Computed values

amorphous ZrO2–crystalline Ir3Ru interface, with 7 O/nm² at the interface
functional: r²SCAN with HSE06 band edges
remark: a learned potential made the glass; doubtful
p-type Schottky barrier: 2.097 eV

M-LiTa3O8(010)/hexagonal GaN(10-10) junction
functional: r²SCAN+rVV10 with HSE06 band edges
VBO (film relative to the substrate): -2.55 eV
CBO (film relative to the substrate): -0.84 eV

tetragonal Ga2AsP(100) [zincblende (110)]/α-CaF2(110)
functional: r²SCAN+rVV10
ideal work of separation (W_sep): 0.83 J/m²
minimum interfacial distance: 2.04 angstrom
interface dipole potential step ΔV: 2.55 eV

1L-SnS2/1L-Mo0.25W0.75Te2
functional: r²SCAN+rVV10 with HSE06 band edges
remark: unreliable, as it has next to no gap; this method failed a lab check: barrier for holes
VBO (bottom layer relative to the top layer): 2.456 eV